Calculated properties

Calculations on CH3OH* on PF3-precovered Ru(0001), 2.9 PF3 nm⁻² (slab area 1.02 × 10⁻¹⁴ cm² per cell) with rev-vdW-DF2 yield a net charge of the adsorbed species by Bader analysis of 0.07 e, an adsorption-induced work function change of -0.54 eV and a harmonic ν_max of the adsorbate of 3571 cm^-1.

With r2SCAN on PBEsol geometries, we obtain for random substitution of scandium by titanium in Al3Sc (space group Pm-3m, No. 221) (c = 12.0/100 per lattice site, or 48% relative to Sc sites only) an approximate Sc share of the projected DOS at the Fermi level of 26 %, an approximate Al share of the projected DOS at the Fermi level of 23 % and an approximate Ti share of the projected DOS at the Fermi level of 52 %.

With rev-vdW-DF2, we obtain for the reaction Mo((CH3)3CN)2(N(CH3)2)2* → Mo((CH3)3CN)2(CH3NCH2)(N(CH3)2)* + H* on Mo/Si-terminated tetragonal MoSi2(110) (remark: this method missed its lab check) an E_a from the adsorbed reactant of 0.38 eV and a TS energy vs. gas-phase reactant of -2.81 eV.

Calculations on an O atom (bonded to 3 Zn; 2.77 Å from the defect) at interstitial H (charge -1; as a hydroxyl; nearest metals Zn at 2.5 Å, Zn at 2.5 Å, Zn at 3.3 Å, Zn at 3.4 Å and Zn at 3.6 Å) in Ga-Zn-O in the amorphous phase (Ga:Zn at. ratio 1:5) with r2SCAN (remark: not checked against measurements; a learned potential made the glass; it may ionize in a larger cell; metals trap two of the electrons, and in HSE06 such forms are almost never as stable as charge +1; without the cell's charged background, about 0.2 eV higher per unit of positive charge; with the core hole its sign may differ) yield an O 1s XPS binding energy shift (initial-state approximation) referenced to the mean of all O sites in the defect-free film of -0.45 eV and an initial-state contribution to the O 1s binding energy shift, referenced to the same atom with no defect present of 0.06 eV.

With rev-vdW-DF2, we obtain for atomic F on the ferromagnetically ordered Ni(111) surface (F coverage 10.5 atoms/nm² (5 per cell), most weakly bound adatom at its most stable site, the rest staying adsorbed) a maximum displacement d_max of any host atom in response to all F in the supercell of 0.14 Å and a F-induced host strain energy (supercell total for all F atoms) of 0.18 eV.

With r2SCAN+rVV10, we obtain for an SnS-type monolayer of Pb2SeTe (Pb and Se above, Pb and Te below) (paraelectric phase, on the ferroelectric lattice) (remark: not checked against measurements) a ΔE vs. the polar structure of 11.84 meV per 4-atom cell.

With RPBE//rev-vdW-DF2, we obtain for the reaction CHNH* → CH* + NH* on Al-terminated D023-ZrAl3(110) (remark: not checked against measurements) a reaction energy relative to isolated adsorbed species, without coadsorbate interactions of -0.87 eV.

With HSE06 ΔSCF on r2SCAN+rVV10 geometries, we obtain for a Cl atom (in Cl5Si2; bonded to Si; accepting an H bond from O) of the adsorbed product of the step O-H* + Si2Cl6 → O-Si(SiCl3)Cl2* + HCl (SiCl3 = trichlorosilyl) on OH-terminated β-Ga2O3(010) with 5.8 terminal and 5.8 bridging hydroxyls per nm² (adsorbed at an areal density of 0.73/nm²) (remark: not checked against measurements; the product may have lower forms) a Cl 2p3/2 BE shift (reference: Cl attached to Si in Si2Cl6 vapor) of -3.12 eV.